We ran GGA-PBEsol on Rh<sub>5</sub>Ni<sub>4</sub> in I4/mmm and found that its DOS near E<sub>F</sub> (about ±0.2 eV) is 1.755 states/eV per atom, its electron spin polarization in an energy window around E<sub>F</sub> is 0.09 % and its max. atomic spin moment m<sub>s</sub> is 0.468 Bohr magnetons.
When a neutral Mo vacancy defect (Va<sub>Mo</sub>) (site 2 of 2) in ordered MoVS<sub>3.5</sub>Se<sub>0.5</sub> in P3m1 (36 atoms per supercell) is calculated with r²SCAN+D3(BJ), the DOS near E<sub>F</sub> (about ±0.4 eV) is 0.201 states/eV per atom, the electron spin polarization in an energy window around E<sub>F</sub> is -41.34 %, the net μ<sub>spin</sub> per cell is 5.836 Bohr magnetons and the max. atomic spin moment m<sub>s</sub> is 0.963 Bohr magnetons.
When a neutral Mn vacancy in YMn2Ga2C in P4/mmm (24-atom cell, from the pure elements) is calculated with r²SCAN, the ΔE<sub>f</sub> is 2.8 eV.
We ran optB88-vdW on a Pb substitutional on Nb (Pb<sub>Nb</sub>) in NbPt<sub>2</sub> in Immm (substituted fraction x = 1/9) and found that its DOS near E<sub>F</sub> (about ±0.4 eV) is 0.615 states/eV per atom.
When Ta<sub>2</sub>Nb<sub>3</sub>Te<sub>4</sub> in Cm is calculated with HSE, the DOS near E<sub>F</sub> (about ±0.4 eV) is 0.438 states/eV per atom.
When a (100)-oriented Sr<sub>2</sub>IrO<sub>3</sub> surface in Immm (t<sub>film</sub> = 3.6 Å) is calculated with r²SCAN+D3(BJ) (remark: doubtful), the vacuum work function is 2.3 eV.
When a neutral Li interstitial in CsICl6 in R-3m (32-atom cell) is calculated with r²SCAN+rVV10 (remark: doubtful: the cell's symmetry or starting geometry may have kept it from a lower structure), the net μ<sub>spin</sub> per cell is 1 Bohr magnetons and the max. atomic spin moment m<sub>s</sub> is 0.157 Bohr magnetons.
When a (100)-oriented ordered In<sub>2</sub>S<sub>1.5</sub>Se<sub>1.5</sub> surface in C2 (t<sub>film</sub> = 9.8 Å) is calculated with r²SCAN, the calculated band-gap energy is 1.2 eV.
We ran r²SCAN+D3(BJ) on Al2S2Se in C2/m and found that its volume is 21 Å^3/atom.
When BiInO<sub>3</sub> in R3c is calculated with DSH, the calculated largest energy gap near the Fermi level is 4.931 eV and the calculated HOMO-LUMO gap is 4.931 eV.
We ran PET-OMat-S (machine-learned potential) on ordered Ba<sub>0.5</sub>Sr<sub>1.5</sub>NiO<sub>4</sub> in Amm2 and found that its v<sub>t</sub> (polycrystal) is 2.870 km s⁻¹ and its elastic-constant Debye temperature T<sub>D</sub> is 395.6 K.
We ran BEEF-vdW on Ta4NbMo3 in Pmmm and found that its DOS near E<sub>F</sub> (about ±0.4 eV) is 0.961 states/eV per atom.
We ran GGA-PBEsol on Y<sub>3</sub>TiO<sub>6</sub> in R3 and found that its DOS near E<sub>F</sub> (about ±0.4 eV) is 0.397 states/eV per atom, its electron spin polarization in an energy window around E<sub>F</sub> is 80.55 %, its G<sub>Hill</sub> is 43.84 GPa, its polycrystalline Young's modulus (Hill) is 120.2 GPa, its highest Γ-point phonon frequency of the simulation cell is 588.7 cm-1 and its max. atomic spin moment m<sub>s</sub> is 0.621 Bohr magnetons.
We ran PET-OMat-S (machine-learned potential) on a (010)-oriented SrAgCrTe<sub>3</sub> surface in P2<sub>1</sub>/m (t<sub>film</sub> = 6.3 Å) and found that its surface energy γ is 0.5 J m⁻².
We ran HSE on a (100) film of RbCaSb (approximately 11 Å thick) and found that its calculated smallest direct gap is 1.755 eV.
We ran r²SCAN on Ni5In in Cmmm (remark: doubtful) and found that its volume is 12 Å^3/atom.